Calculated properties

- amorphous HfO2 bearing 6.7 fluorine atoms per square nanometer, Mo atom (bonded to 6 F, and to O of the surface) of intact adsorbed MoF6, coverage = 0.84/nm2: r2SCAN ΔSCF on r2SCAN+rVV10 geometries (remark: not checked against measurements; one small patch, and a learned potential made the glass; the surface is metastable, as it has a lower form; a bond of the surface opens; less sure for a transition metal in a compound) initial-state Mo 3d5/2 chemical shift referenced to Mo bonded to 6 F atoms in the free MoF6 molecule -1.27 eV
- a 4-layer stack of GaSe in AbbA CaaC AbbA BaaB stacking, sites lettered from the bottom, anions in capitals: LDA (remark: not checked against measurements) electrostatic potential offset of layer 2 relative to layer 1 (averaged over each layer's atoms, layers labelled from the bottom) 43.3 mV, electrostatic potential offset of layer 3 relative to layer 2 (averaged over each layer's atoms, layers labelled from the bottom) -33.4 mV, electrostatic potential offset of layer 4 relative to layer 3 (averaged over each layer's atoms, layers labelled from the bottom) -9.4 mV
- monoclinic Ga2O3, H_i–Li_Ga complex, charge 0, spin 1/2, on the Ga site with 4 O at a mean 1.84 Å, about C1 symmetry, nucleus: Ga with 4 O at 1.83 to 1.86 Å, 3.28 Å from the atom with the most spin: HSE06 (remark: the sign means little, as η is near 1) ⁶⁹Ga quadrupole coupling constant 15.9 MHz, quadrupolar asymmetry parameter η_Q 0.91
- surface step H2* → 2 H* over mixed Al/Rh-terminated RhAl(110) carrying 6.9 Cl per nm², periodic surface cell of 1.01 square nanometres: harmonic transition-state theory on optB88-vdW//rev-vdW-DF2 (remark: the same calculation in rev-vdW-DF2 missed its lab check on clean surfaces' barriers; any barrier to entering the layer is left out) log10(reaction probability per collision from the gas) at 300 °C, site blocking by the layer ignored -0.5
- vapor-phase conversion of AlHCl2 and SiH4 into AlH2Cl and SiH3Cl by exchange of ligands: CCSD(T)//ωB97X-D3(BJ) (remark: not checked against measurements) enthalpy of activation at 298 K (singlet pathway, from separated reactants) 82.2 kJ mol⁻¹
- GaN, Na_i center, q = +1, defect density 1×10²⁰ cm⁻³, without phonon-carrier scattering, orientational average: HSE06 (partly with r2SCAN force constants) + T-matrix and Boltzmann transport (remark: the same calculation in r2SCAN missed its lab check on dopants that give free carriers; the defect's scattering is probably a little low) relative decrease in lattice thermal conductivity κ_L at 300 K 39 %, defect contribution to the thermal resistivity at 300 K 2.6 m K/kW
- amorphous indium gallium zinc oxide with an atomic ratio of In:Ga:Zn = 5:1:3, In atom (with a share of the trapped electrons; neighbours O at 2.14, 2.17, 2.23 and 2.30 Å; nearest metal In at 2.92 Å; 1.81 Å from the defect) at an O vacancy holding one H (charge -1; as H on metal; the missing O was bonded to 4 In; nearest metals In at 1.8 Å, In at 1.9 Å, In at 2.1 Å, In at 2.8 Å and Ga at 3.7 Å): LAK on r2SCAN geometries (remark: such values missed their lab check, which had only other elements; a learned potential made the glass; it may ionize in a larger cell; metals trap two of the electrons, and in HSE06 such forms are almost never as stable as charge +1) quadrupole coupling constant C_Q of ¹¹⁵In 212 MHz, η_Q 0.52
- gas-phase silylation reaction SiH2I2 + SiHCl3 → SiH2ISiCl3 + HI: PBE0-D3(BJ)//ωB97X-D3(BJ) (remark: not checked against measurements) enthalpy change of the reaction at 298 K 66.5 kJ mol⁻¹
- the gas-phase protolysis SiHCl3 + CH3SH → SiHCl2SCH3 + HCl: PBE0-D3(BJ)//ωB97X-D3(BJ) (remark: the same calculation in ωB97M-V missed its lab check on activation energies) enthalpy of activation at 298 K (singlet pathway, from separated reactants) 91.8 kJ mol⁻¹
- MoTe2 (2H polytype, P63/mmc) containing 2.6×10²⁰ Nb atoms per cm³ on 2% of its Mo lattice sites, layered bulk, neutral dopants in a periodic supercell, undoped r2SCAN+rVV10 lattice parameters, without SOC: TASK on r2SCAN+rVV10 geometries (remark: not checked against measurements) number of mobile holes per impurity atom 1
- monoclinic ZrO2, Ga_Zr–F_O complex, charge-state-specific ground-state geometry: r²SCAN (remark: not checked against measurements) lowest eigenvalue of the elastic dipole tensor in charge state -2, with the Fermi level at the VBM (positive for lattice expansion) 8.9 eV, intermediate principal double-force moment of the defect (elastic dipole, positive = expansive), charge -2, Fermi level at the top of the valence band 12.8 eV, largest principal elastic dipole component, q = -2, Fermi level referenced to and set at the VBM (positive sign for lattice dilation) 21.2 eV
- CoSi (#198), unsupported (111) film with a thickness of 0.76 nm, made, 12-layer film with dissimilar terminations: Co on top, cut 0.71 Å above the Si layer below it, 3 F/nm² adsorbed as an ordered layer on the top surface: PBEsol on rescaled r2SCAN geometries (remark: functionals differ widely on its moments) density of states at the Fermi energy per conductor atom 0.723 states/(eV atom)
- non-crystalline Ga-Zn oxide of metal composition Ga:Zn = 2:1, O atom (bonded to 3 Ga; 2.53 Å from the defect) at an O vacancy holding two H (charge 0; as two H on metals; the missing O was bonded to 3 Ga; nearest metals Ga at 1.8 Å, Ga at 2.1 Å, Ga at 2.2 Å, Zn at 3.4 Å and Ga at 3.5 Å): r²SCAN (remark: such values missed their lab check; a learned potential made the glass) ¹⁷O NMR quadrupolar coupling parameter C_Q 5.61 MHz, η_Q 0.34
- amorphous HfO2 on single-layer WS2, Hf atom (bonded to 5 O at 2.07 to 2.17 Å and 1 Hf at 3.42 Å; 1.9 Å from the defect's centre; 5.0 Å into the amorphous HfO2 from the interface) at an O vacancy (charge 0; 3.2 Å into the amorphous HfO2 from the interface) in a stack: PBEsol ΔSCF on HSE06+D3(BJ) geometries (remark: atoms' shifts narrowly missed their lab check; one small model of the interface; the frozen core made Hf's shifts 21% too large in test molecules) ΔBE (Hf 4f, same atom, with defect minus without) -0.31 eV, Hf 4f core-level shift in the initial-state approximation, with respect to the same atom in the absence of the defect 0.20 eV, final-state contribution to the Hf 4f core-level shift relative to the same atom without the defect -0.51 eV
- ordered Hf0.5Zr0.5O2 (#7), W_Hf–Si_Hf complex, polar orthorhombic phase, Hf and Zr in alternate (001) planes, charge -1, spin 3/2, about C1 symmetry, nucleus: O with 1 Zr at 2.09 Å, 1 W at 2.13 Å and 1 Hf at 2.14 Å, 2.13 Å from the atom with the most spin: PBEsol on HSE06 geometries ¹⁷O isotropic hyperfine coupling constant 2.02 MHz, electron–nuclear dipolar coupling constant T for ¹⁷O (A∥ = A_iso + 2T) 1.62 MHz, ∫(ρ↑ − ρ↓) dV over the atom's Voronoi cell 0.105 electrons
- rhombohedral AlLaO3, Mg_Al–F_O complex, charge 0, atom: F with 1 Al at 1.94 Å, 1 Mg at 2.02 Å and 4 La at 2.59 to 2.91 Å, part of the defect: PBEsol ΔSCF on r2SCAN geometries (remark: such values missed their lab check, which had only other elements) F 1s XPS chemical shift vs. F on the O site (q = +1) -0.17 eV